[transition-state theory on ωB97M-V//r²SCAN+rVV10] amorphous SiO2 with 4.1 OH per nm², reaction [C5H13O2Si]* + Ru(chd)(CO)3 → [C5H13O2Si]Ru(chd)(CO)2* + CO (Ru(chd)(CO)3 = tricarbonyl(1,3-cyclohexadiene)ruthenium) at a full inhibitor layer of trimethoxy(propyl)silane (bound by Si(nPr)(OMe)3 + H* → SiC5H13O2* + CH4O; 2.8 per nm²), less one molecule per cell,, 1.45 nm² cell, gas at 10 Pa (remark: not checked against measurements; an unconfirmed saddle; one patch of a glass that a learned potential made; the slab has a lower form; with estimated vibrations): log10 k_fwd (k_fwd in s⁻¹, adsorbed reactant) at 250 °C = -3.7
[r2SCAN] amorphous InGaZnO4 of low density (5.24 g/cm³), Zn atom (bonded to 4 O; 3.84 Å from the defect) at an O vacancy (charge +2; the missing O was bonded to 2 In and 1 Ga; nearest metals In at 2.4 Å, Ga at 2.5 Å, In at 2.6 Å, Ga at 3.2 Å and In at 3.4 Å) (remark: such values missed their lab check; a learned potential made the glass): ⁶⁷Zn NMR quadrupolar coupling parameter C_Q = 24.4 MHz, EFG asymmetry parameter η = 0.48
[HSE06 ΔSCF on r²SCAN+rVV10 geometries] bare α-Al2O3(0001), Si atom (bonded to 2 H and 2 N, and to O of the surface) of intact adsorbed SiH2(NHtBu)2, coverage 0.73 per nm² (remark: not checked against measurements; partly dissociated, with a bond stretched by over 18%; a bond of the surface opens): core-level Si 2p3/2 binding-energy shift (relative to Si bonded to 2 H and 2 N in gaseous SiH2(NHtBu)2) = 0.38 eV
[rev-vdW-DF2] Ag in place of one Si atom 1.5 Å below the Si-terminated CoSi2(111) surface, Ag relaxes off the site: vertical offset of Ag above the highest atoms of the clean substrate = 0.78 Å, displacement Δr of Ag from its nominal lattice site = 2.24 Å, shortest Ag–Si distance = 2.47 Å, shortest Ag–Co distance = 2.65 Å, q_Bader(Ag) = -0.16 e, largest atomic displacement in the host lattice = 0.21 Å
[HSE06 on r²SCAN+rVV10 geometries] samarium-doped HfO2, monoclinic P21/c polymorph, 18.8% cation-site substitution, 4.69% of O sites vacant as compensation, stress-free, Hf26Sm6O61 SQS supercell, one configuration (remark: not checked against measurements; 4f levels left out): calculated E_g (counting any defect levels) = 5.42 eV
[HSE06 on r²SCAN geometries] amorphous multicomponent oxide with In, Ga and Zn cations in a mole ratio of 1:3:6, O atom (bonded to 2 Ga and 2 Zn; 3.11 Å from the defect) at an O vacancy (charge 0; the missing O was bonded to 1 In and 2 Zn; nearest metals Zn at 1.6 Å, Zn at 1.7 Å, In at 1.9 Å, Zn at 3.0 Å and Zn at 3.0 Å) (remark: such values missed their lab check; a learned potential made the glass): ¹⁷O quadrupole coupling C_Q (eQV_zz/h) = -2.36 MHz
[HSE06 on r²SCAN geometries] amorphous In-Ga oxide (In:Ga = 1:1), In atom (with a share of the trapped electrons; neighbours O at 2.11, 2.20, 2.27 and 2.41 Å; nearest metal In at 2.93 Å; 3.32 Å from the defect) at interstitial H (charge -1; as a hydroxyl; nearest metals Ga at 2.5 Å, In at 2.6 Å, Ga at 2.8 Å, In at 3.2 Å and In at 3.3 Å) (remark: such values missed their lab check, which had only other elements; a learned potential made the glass; metals trap two of the electrons, and in HSE06 such forms are almost never as stable as charge +1): QCC C_Q for In-115 = 319 MHz, EFG asymmetry parameter η = 0.10
[r²SCAN+rVV10] interstitial F at the coincidence interface of Al3Sc(111) with two sheets of graphene, one solute atom per 0.87 nm², matched at 3:16 surface cells, rotated by 30°, graphene strained by 1.8% and 1.8% (remark: not checked against measurements; an idealized interface, with no sites tried inside the graphene): free-surface segregation energy from an interstitial site in bulk Al3Sc (negative if bound) (solute on the graphene fracture surface) = 1.39 eV
[harmonic transition-state theory on rev-vdW-DF2] the reaction Ru(CO)4* + O* → Ru(CO)3* + CO2* on Ru(0001) (remark: this method missed its lab check on barriers; only an estimate, as no saddle converged): common logarithm of the rate constant of the forward reaction in s⁻¹ per site, at 200 °C and unit coverages = -4.8, common logarithm of the rate constant of the forward reaction in s⁻¹ per site, at 300 °C and unit coverages = -1.5, common logarithm of the rate constant of the forward reaction in s⁻¹ per site, at 400 °C and unit coverages = 0.8, log10 k_b (s⁻¹ per site, unit coverages) at 300 °C = 6.5
[rev-vdW-DF2] CH* on Ru/Si-terminated RuSi(110) (CsCl-type), 0.97 nm² surface supercell (remark: not checked against measurements): mean energy of formation per adsorbate from CH4(g) and H2(g) at 12.3 per nm² = 1.76 eV
[DD-PBE0 on HSE06 geometries] wurtzite AlN (P63mc), Ge on N's site, charge +1, spin 1, about Cs symmetry: total spin population on the Al atoms = 0.47 electrons, total spin population on the Ge atoms = 0.93 electrons, total spin population on the N atoms = 0.60 electrons
[rev-vdW-DF2] dissociation of adsorbed PF2O into adsorbed PFO and F on Mo(110): breaking P-F bond distance at the TS = 2.23 Å, TS imaginary mode frequency with a frozen slab (absolute value) = 185 cm^-1, net QTAIM charge on the adsorbate in the transition state = -1.22 e, ZPE correction to E_a,fwd = -0.05 eV
[r²SCAN+rVV10] NH2 on Ir(111) precovered with 0.25 ML O in fcc sites, (2×2) cell, associative (non-dissociative) adsorption at 0.98 nm⁻²: shortest adsorbate–surface N–Ir distance = 2.05 Å, largest change in N-H bond length on adsorption = -0.011 Å
[r2SCAN] H at an interstitial site in amorphous In-Ga-Zn oxide (In:Ga:Zn = 1:2:1 at. ratio), averaged over sites (remark: a learned potential made the glass; not checked against measurements; in r2SCAN it would probably ionise first at some sites): lowest E_m for one H jump from metal to metal, charge -1 = 0.85 eV
[scalar-relativistic r²SCAN] isolated system of one neutral copper atom and one neutral barium atom, pair potential normalized to the Coulomb repulsion of the bare nuclei, lowest electronic state obtained (remark: not checked against measurements): screening function at an interatomic distance of 0.3 Å = 0.124, screening function at an interatomic distance of 0.35 Å = 0.0971, screening function at an interatomic distance of 0.4 Å = 0.0778, screening function at an interatomic distance of 0.45 Å = 0.0615, screening function at an interatomic distance of 0.5 Å = 0.0488, screening function at an interatomic distance of 0.6 Å = 0.0323
[DD-RSH-CAM] ferroelectric lithium tantalate, yttrium-on-tantalum substitution (YTa): (4+/3+) charge transition level above the VBM = 1.31 eV, (4+/3+) charge transition level below the CBM = 5.32 eV, (3+/2+) charge transition level above the VBM = 1.94 eV, (3+/2+) charge transition level below the CBM = 4.68 eV, (2+/1−) charge transition level above the VBM = 2.13 eV, (2+/1−) charge transition level below the CBM = 4.49 eV
[ωB97M-V//ωB97X-D3(BJ)] Cr + H⁻ dissociation channel of gas-phase CrH⁻ (remark: not checked against measurements; a ground state's spin is unsure; spin-contaminated): dissociation energy (T = 0 K) = 1.95 eV
[rev-vdW-DF2//r²SCAN+rVV10] Si(OEt)4 adsorbed on Ge(100)-(2×1), with one Cl on each dimer atom, associative (non-dissociative) adsorption at 0.78 nm⁻² (remark: not checked against measurements): electronic adsorption energy ΔE_ads, exothermic negative = -0.52 eV
[r²SCAN-D4//PBE0-D3(BJ)] gas-phase reaction Nb(O)H3 → Nb(O)H2 + H (remark: not checked against measurements): bond dissociation enthalpy at 298 K = 284.5 kJ/mol
[HSE06 on r²SCAN geometries] amorphous multicomponent oxide with In, Ga and Zn cations in a mole ratio of 4:1:1, O atom (bonded to 2 In and 2 Zn; to 2 In and 1 Zn without the defect; 3.82 Å from the defect) at interstitial H (charge -1; as a hydroxyl; nearest metals Zn at 2.5 Å, In at 2.8 Å, In at 2.8 Å, Ga at 3.0 Å and Ga at 3.1 Å) (remark: such values missed their lab check; a learned potential made the glass; it may ionize in a larger cell; metals trap two of the electrons, and in HSE06 such forms are almost never as stable as charge +1): ¹⁷O quadrupole coupling C_Q (eQV_zz/h) = 1.77 MHz
[HSE06-D3(BJ)//r²SCAN+rVV10] a-HfO2 with an OH site density of 6.7 sites/nm², reaction O-[C6H11]* + MoCl5 → O-MoCl4* + [C6H11]Cl at a full inhibitor layer of 3-hexyne (bound by hexyne + H* → C6H11*; 2.5 per nm²), 1.19 nm² surface unit cell (remark: not checked against measurements; an unconfirmed saddle; one patch of a glass that a learned potential made; the adsorbed precursor is ionized, so this holds only at about one per cell): barrier height measured from the adsorbed state = 2.06 eV
[r²SCAN on r²SCAN+rVV10 geometries] non-crystalline SiCN hydrogenated to 39 at.% H (cell formula Si36N22C28H54), reaction Si-CH3 + HF → Si-F + CH4 of one molecule with one Si-CH3 bond, 1.87 Å bond selected for a low-energy activated complex, first shell of 2 N and 2 C for the attacked Si, 3 H and 1 Si for the leaving C, Si–C–neighbor angles 110°, 111°, 113° (remark: the same calculation in r2SCAN+rVV10 missed its lab check on reaction energies; the glass is a bond-switching model): net reaction energy (zero at infinitely separated molecule and glass, byproduct evolved as free gas, exothermic negative) = -1.80 eV
[ωB97M-V//PBE0-D3(BJ)] gas-phase reaction Cu(nacnac)(NH3) → Cu(nacnac) + NH3, nacnac: N,N'-dimethyl-2,4-pentanediiminato (remark: this method missed its lab check): bond dissociation enthalpy at 298 K = 69.9 kJ/mol, reaction free energy at 298 K and 1 bar = 36 kJ/mol, reaction free energy at 500 K and 1 bar = 11 kJ/mol, reaction free energy at 700 K and 1 bar = -14 kJ/mol
[HSE06] N dangling bond (backed by three Ga) with added H near the interface of Al2SiO5 on GaN(0001), 1.2 Å deep in GaN, interface 2, N-face (000-1) GaN/Al2SiO5 (remark: one site in one model; shallow levels aren't counted; a lower structure may be missing): stable charge state at the VBM of GaN = 2 e, stable charge q at the GaN conduction-band edge Fermi level position = 0.00 e
[r2SCAN] a-InGaO (In:Ga = 3:1), O atom (bonded to 3 In and 1 Ga; 3.63 Å from the defect) at interstitial H (charge +1; as a hydroxyl; nearest metals In at 2.7 Å, In at 2.8 Å, In at 2.8 Å, In at 3.0 Å and In at 3.0 Å) (remark: such values missed their lab check; a learned potential made the glass; includes a lasting rearrangement of the glass): ¹⁷O quadrupole coupling C_Q (eQV_zz/h) = 1.61 MHz, EFG asymmetry parameter η = 0.44
[PBEsol] Ca-doped, O-deficient Pca2_1 ZrO2 with Ca on 3.12% of cation sites and O vacancies on 1.56% (charge-compensating) plus 3.12% (uncompensated) of the O sites, unstressed, one Zr31CaO61 special quasi-random structure, single-domain, long axis labelled 1, positive 3 along the polarization relative to the fluorite parent phase (remark: not checked against measurements): elastic tensor component C44 = 74 GPa, elastic tensor component C55 = 73 GPa, elastic tensor component C66 = 104 GPa
[r²SCAN-D4/SMD//B3LYP-D4 with no outer waters] the aqueous equilibrium [MoOF3(H2O)2] + HF ⇌ [MoOF3(HF)(H2O)] + H2O (remark: not checked against measurements, and ωB97M-V/SMD's mean absolute error on binding constants is 8.1 log units): logarithmic equilibrium constant log K at 25 °C = -4.7
[PBEsol] polar o-Hf0.5Zr0.5O2 with 6.25% of the cations replaced by Ce, (111) film, +3% biaxial strain, Hf15Zr15Ce2O64 SQS cell, homogeneous polarization switching via Pbcm with O crossing the cation planes (remark: the same calculation in r2SCAN+rVV10 missed its lab check; real films switch at far lower fields): ideal coercive field from the steepest point of the switching energy profile, forward = 16.1 MV/cm, theoretical intrinsic coercivity from the steepest slope of the polarization-reversal path, backward = 16.5 MV/cm
[HSE06] KZrS2 (R-3m), r²SCAN geometry (remark: the lattice has imaginary phonons at 295 K in one or more functionals): average carrier speed at the Fermi level = 6.42 ×10⁵ m/s
[B2GP-PLYP-D3(BJ)//ωB97X-D3(BJ)] gas-phase dissociative ionization e⁻ + Zr(vinyl)(OMe)3 → Zr(OMe)3⁺ + C2H3 + 2 e⁻ (remark: not checked against measurements): thermochemical threshold at 0 K = 9.29 eV
[RPBE//rev-vdW-DF2] C* on Rh(111) with 4.0 pre-adsorbed CO* per nm², 1.01 nm² surface supercell (remark: the same calculation in rev-vdW-DF2 missed its lab check on clean surfaces): ΔE_form (ref. CH4(g) and H2(g)) = 1.97 eV, coverage-induced change in adsorption energy from the clean surface (positive if weaker) = 0.21 eV
[RPBE] Zn diffusion along the Σ7 (321)[-111] symmetric tilt grain boundary in fcc Al (remark: the same calculation in r2SCAN missed its lab check): Zn–V pair migration energy along [-111] (Al sites) = 0.47 eV, Zn–V pair migration energy along [1-45] (Al sites) = 0.55 eV, Zn interstitial/interstitialcy migration energy, [-111] direction = 0.69 eV, Zn interstitial/interstitialcy migration energy, [1-45] direction = 0.76 eV